Computed values

Within DFT-r2SCAN, HfNiZn$_{11}$ (C2/m, no. 12) is found to have a reflectance dip wavelength of 480 nm and a reflectance at the dip of 53 %.
KTlMn2Cl6 (C2/c) was studied in r2SCAN+U+rVV10, where its effective hole mass along a direction tilted 13° from the normal to the a–b plane equals 8.8 m₀, its valence-band hole effective mass at an angle of 13° to a equals 17 m₀ and its effective hole mass parallel to b equals 23 m₀.
Within r2SCAN+rVV10 shifted to the HSE06 gap, KTlHgS2 (P2/c) is found to have a refractive index extrapolated to infinite wavelength of 2.39, a high-frequency dielectric constant of 5.70, a real part of the complex refractive index at 589 nm of 2.63, a birefringence Δn at long wavelengths of 0.184, a birefringence value (Δn) at λ = 589 nm of 0.202 and a lowest photon energy with direct absorption coefficient α$_{dir}$ ≥ 1 μm⁻¹ of 2.52 eV.
Within DFT-r2SCAN, Ca$_2$RhCuSn$_4$ (Amm2, no. 38) is found to have a mean Bader charge on calcium atoms of 1.37 e, a mean Bader charge on rhodium atoms of -1.12 e, a mean Bader charge on copper atoms of -0.51 e and a mean Bader charge on tin atoms of -0.28 e.